First-principles data

Calculations on the reaction Rh(acac)(CO)2* → Rh(CH3C(O)CHC(CH2)O)(CO)2* + H* on Rh(211) precovered with 1.7 acac per nm² (1.78 nm² cell, acac: acetylacetonate) with RPBE//rev-vdW-DF2 (remark: any barrier to entering the layer is left out) yield a transition-state level on the energy profile, with the gas-phase reactant as zero of 1.32 eV.

Calculations on the reaction Ir(CH2CHCHCH2)(Cp)* → Ir(cyclo[CCHCHCHCH])(CH2CHCHCH2)* + H* on Ir(211) precovered with 7.7 NH per nm² (lateral cell area: 1.82 nm²) with optB88-vdW//rev-vdW-DF2 (remark: the same calculation in rev-vdW-DF2 missed its lab check on clean surfaces' barriers; any barrier to entering the layer is left out) yield a transition-state level on the energy profile, with the gas-phase reactant as zero of -0.67 eV.

With optB88-vdW//rev-vdW-DF2, we obtain for N2H4* → 2 NH2* on Cl-precovered Ru(0001) (5.9 Cl/nm²) (cell cross-section 1.02 nm^2) (remark: the same calculation in rev-vdW-DF2 missed its lab check on clean surfaces' barriers; any barrier to entering the layer is left out) a transition-state level on the energy profile, with the gas-phase reactant as zero of -1.45 eV.

Calculations on the reaction Ni(acac)2* → Ni(acac)* + acac* on Ni/Si-terminated NiSi(111) precovered with 2.6 N(CH3)2 per nm² (1.54 nm² cell, acac: acetylacetonate) with r²SCAN+rVV10//rev-vdW-DF2 (remark: the same calculation in rev-vdW-DF2 missed its lab check on clean surfaces' barriers; the layer rearranges into a higher form than its reference, and a lower one may exist; a lower path may have been missed; any barrier to entering the layer is left out; DFT didn't follow the whole path; the top lies below the separated reactants or products) yield a transition-state level on the energy profile, with the gas-phase reactant as zero of -1.41 eV.